DFT results

r2SCAN+D3(BJ)-ATM predicts that Mg2H2O3 (space group P-3m1) has a calculated band gap of 4.78 eV.
Measurements on VB2 (P6/mmm) find a band gap of 0 eV (a metal, no gap). PBEsol gives AlB2-type VB2 (space group P6/mmm) a calculated band gap of 0.00 eV.
HSE06 predicts that Ba3HfTiSnO9 (space group P3m1) has a calculated band gap of 4.58 eV.
r2SCAN+D3(BJ)+SOC predicts that Ba2Ag5LaSe5S (space group Cm) (+1% biaxial strain in (010), no Poisson relaxation) has a calculated band gap of 1.52 eV.
HISS predicts that the potassium rhodium fluoride KRhF6 (space group R-3) has a calculated band gap of 3.04 eV.
HSE06 gives the yttrium molybdenum oxide YMoO3 (space group Pnma) (-1.2% [001] uniaxial strain) (remark: not the ground state) a calculated band gap of 1.71 eV.
MN12-SX gives the hafnium vanadium oxide HfV2O4 (space group Imma) a calculated band gap of 3.61 eV.
HSE06+D3(BJ) predicts that 3R-molybdenum disulfide has a calculated band gap of 1.42 eV.
HSE12s gives Ti2SiC (space group R3m) a calculated band gap of 0.00 eV.
HSEsol gives CaNb2O6 (space group C2/m) (-0.5% biaxial strain in the (001) plane) a calculated band gap of 5.34 eV.
HISS gives the Sr-Ag-Al compound SrAg2Al3 (space group P6/mmm) (lattice fixed to that of SrPd2Al3) a calculated band gap of 0.00 eV.
HSE12s gives CdBeSe2 (space group Cm) a calculated band gap of 2.56 eV.
HSE06 gives the sodium lutetium ruthenium hydride NaLuRuH6 (space group F-43m) ([110]–[001] shear strain: +2.25%) a calculated band gap of 4.04 eV.
SCAN predicts that HgBe3S3Se (space group R3m) has a calculated band gap of 1.60 eV.
r2SCAN+SOC predicts that ordered Sc0.75In0.25N (space group I4/mmm) has a calculated band gap of 0.96 eV.
rev-vdW-DF2 gives MgCdZnTe3 (space group Imm2) a calculated band gap of 1.14 eV.
GLLB-SC gives ordered Ge0.5Si0.5O2 (space group Cmmm) ((001) biaxial strain, ε = -1%) a calculated band gap of 5.68 eV.
r2SCAN+rVV10 gives the Ni-In compound Ni2In3 (space group P-3m1) (uniaxial ε_[11-20] = +1.6%, ε_⊥ = 0) a calculated band gap of 0.00 eV.
TM gives NbMoN (space group P31m) a calculated band gap of 0.00 eV.
Measurements on SnTe (phase not stated) find a band gap of 0.3 eV (8e+20 carriers per cm³, 4.2 K, p-type, tunnelling). r2SCAN+rVV10 predicts that tin telluride (space group Cmc2_1) has a calculated band gap of 0.36 eV.
r²SCAN gives the cesium magnesium antimonide CsMg4Sb3 (space group P4/mmm) (pressure: 2 GPa) a calculated band gap of 1.13 eV.
r2SCAN+D3(BJ) gives ordered V2Te0.5Se0.5 (space group Imma) a calculated band gap of 0.00 eV.
RS-DDH gives boehmite (HAlO2) (space group Cmc2_1) a calculated band gap of 9.14 eV.
PBEsol+DMFT gives the yttrium vanadium nitride YVN2 (space group P6_3/mmc) a calculated band gap of 0.00 eV.